WRuAl2 (space group I4/mmm) by WC -> mean density of states in a window of roughly ±0.2 eV centred on E_F 0.726 states/eV per atom, ⟨v_F⟩ 5.149 10⁵ m/s